Calculated properties

Pd$_2$OF$_2$ in I4$_1$/amd was studied in r2SCAN shifted to the HSE06 gap, where its lowest photon energy with direct absorption coefficient α$_{dir}$ ≥ 1 μm⁻¹ equals 2.92 eV, its calculated excess of the optical onset over the energy gap equals 0.00 eV, its lowest photon energy with direct absorption coefficient α$_{dir}$ ≥ 10 μm⁻¹ equals 3.09 eV, its 589 nm absorption coefficient due to k-conserving transitions equals 0.00 per μm and its ideal solar cell efficiency η (thickness L = 0.5 μm, direct absorption) equals 5.5 %.

RbMnI3 in P-1 was studied in r2SCAN+U+rVV10 shifted to the HSE06 gap, where its lowest photon energy with direct absorption coefficient α$_{dir}$ ≥ 1 μm⁻¹ equals 4.37 eV, its calculated excess of the optical onset over the energy gap equals 0.05 eV, its lowest photon energy with direct absorption coefficient α$_{dir}$ ≥ 10 μm⁻¹ equals 4.59 eV, its 589 nm absorption coefficient due to k-conserving transitions equals 0.00 per μm and its ideal solar cell efficiency η (thickness L = 0.5 μm, direct absorption) equals 0.0 %.

Within r2SCAN shifted to the HSE06 gap, γ′-vanadium pentoxide in Pnma is found to have a lowest photon energy with direct absorption coefficient α$_{dir}$ ≥ 1 μm⁻¹ of 3.33 eV, a calculated excess of the optical onset over the energy gap of 0.28 eV, a lowest photon energy with direct absorption coefficient α$_{dir}$ ≥ 10 μm⁻¹ of 3.47 eV, a 589 nm absorption coefficient due to k-conserving transitions of 0.00 per μm and an ideal solar cell efficiency η (thickness L = 0.5 μm, direct absorption) of 1.9 %.

Cs$_3$Pb$_2$Cl$_4$F$_3$ in Imm2 was studied in r2SCAN+rVV10 shifted to the HSE06 gap, where its lowest photon energy with direct absorption coefficient α$_{dir}$ ≥ 1 μm⁻¹ equals 4.16 eV, its calculated excess of the optical onset over the energy gap equals 0.03 eV, its lowest photon energy with direct absorption coefficient α$_{dir}$ ≥ 10 μm⁻¹ equals 4.51 eV, its 589 nm absorption coefficient due to k-conserving transitions equals 0.00 per μm and its ideal solar cell efficiency η (thickness L = 0.5 μm, direct absorption) equals 0.0 %.

CrOF in Pmmn was studied in r2SCAN+U+rVV10 shifted to the HSE06 gap, where its lowest photon energy with direct absorption coefficient α$_{dir}$ ≥ 1 μm⁻¹ equals 4.08 eV, its calculated excess of the optical onset over the energy gap equals 0.00 eV, its lowest photon energy with direct absorption coefficient α$_{dir}$ ≥ 10 μm⁻¹ equals 4.81 eV, its 589 nm absorption coefficient due to k-conserving transitions equals 0.00 per μm and its ideal solar cell efficiency η (thickness L = 0.5 μm, direct absorption) equals 0.0 %.

Within r2SCAN shifted to the HSE06 gap, Ba$_2$Pd(AsO$_4$)$_2$ in C2/m is found to have a lowest photon energy with direct absorption coefficient α$_{dir}$ ≥ 1 μm⁻¹ of 5.02 eV, a calculated excess of the optical onset over the energy gap of 1.35 eV, a lowest photon energy with direct absorption coefficient α$_{dir}$ ≥ 10 μm⁻¹ of 5.53 eV, a 589 nm absorption coefficient due to k-conserving transitions of 0.00 per μm and an ideal solar cell efficiency η (thickness L = 0.5 μm, direct absorption) of 0.0 %.

Within r2SCAN+rVV10 shifted to the HSE06 gap, Rb$_2$KZnBr$_5$ in I4/mcm is found to have a lowest photon energy with direct absorption coefficient α$_{dir}$ ≥ 1 μm⁻¹ of 4.97 eV, a calculated excess of the optical onset over the energy gap of 0.17 eV, a lowest photon energy with direct absorption coefficient α$_{dir}$ ≥ 10 μm⁻¹ of 5.79 eV, a 589 nm absorption coefficient due to k-conserving transitions of 0.00 per μm and an ideal solar cell efficiency η (thickness L = 0.5 μm, direct absorption) of 0.0 %.

TmTiO$_3$Cl in C2/m was studied in r2SCAN shifted to the HSE06 gap (remark: 4f levels left out), where its lowest photon energy with direct absorption coefficient α$_{dir}$ ≥ 1 μm⁻¹ equals 4.89 eV, its calculated excess of the optical onset over the energy gap equals 0.04 eV, its lowest photon energy with direct absorption coefficient α$_{dir}$ ≥ 10 μm⁻¹ equals 5.37 eV, its 589 nm absorption coefficient due to k-conserving transitions equals 0.00 per μm and its ideal solar cell efficiency η (thickness L = 0.5 μm, direct absorption) equals 0.0 %.

BaPb2(BO3)2 in P-3 was studied in r2SCAN+rVV10 shifted to the HSE06 gap, where its lowest photon energy with direct absorption coefficient α$_{dir}$ ≥ 1 μm⁻¹ equals 4.43 eV, its calculated excess of the optical onset over the energy gap equals 0.17 eV, its lowest photon energy with direct absorption coefficient α$_{dir}$ ≥ 10 μm⁻¹ equals 4.63 eV, its 589 nm absorption coefficient due to k-conserving transitions equals 0.00 per μm and its ideal solar cell efficiency η (thickness L = 0.5 μm, direct absorption) equals 0.0 %.

arsenic pentoxide in P2$_1$2$_1$2$_1$ was studied in r2SCAN shifted to the HSE06 gap, where its lowest photon energy with direct absorption coefficient α$_{dir}$ ≥ 1 μm⁻¹ equals 4.63 eV, its calculated excess of the optical onset over the energy gap equals 0.86 eV, its lowest photon energy with direct absorption coefficient α$_{dir}$ ≥ 10 μm⁻¹ equals 5.55 eV, its 589 nm absorption coefficient due to k-conserving transitions equals 0.00 per μm and its ideal solar cell efficiency η (thickness L = 0.5 μm, direct absorption) equals 0.0 %.

ZnGaPS in R3m was studied in r2SCAN shifted to the HSE06 gap, where its lowest photon energy with direct absorption coefficient α$_{dir}$ ≥ 1 μm⁻¹ equals 3.06 eV, its calculated excess of the optical onset over the energy gap equals 0.28 eV, its lowest photon energy with direct absorption coefficient α$_{dir}$ ≥ 10 μm⁻¹ equals 3.67 eV, its 589 nm absorption coefficient due to k-conserving transitions equals 0.00 per μm and its ideal solar cell efficiency η (thickness L = 0.5 μm, direct absorption) equals 4.4 %.

BaDy$_2$NiO$_5$ in Immm was studied in r2SCAN+U shifted to the HSE06 gap (remark: 4f levels left out), where its lowest photon energy with direct absorption coefficient α$_{dir}$ ≥ 1 μm⁻¹ equals 4.57 eV, its calculated excess of the optical onset over the energy gap equals 0.94 eV, its lowest photon energy with direct absorption coefficient α$_{dir}$ ≥ 10 μm⁻¹ equals 5.06 eV, its 589 nm absorption coefficient due to k-conserving transitions equals 0.00 per μm and its ideal solar cell efficiency η (thickness L = 0.5 μm, direct absorption) equals 0.0 %.